Simulation summary

PdNi6Co2In3 [P3m1] / PET-OMat-S (machine-learned potential) / volume 13.5 Å³ per atom
rhombohedral N (nitrogen) [R3̄c], external pressure of 1 GPa / LDA / volume 14.4 Å³ per atom
cubic AlMn₄Ti [F4̄3m], -4.5% equibiaxial strain in (111) / r²SCAN / volume 11.5 Å³ per atom
cubic IrMn₃ [Pm3̄m] / LDA (remark: doubtful) / volume 11.1 Å³ per atom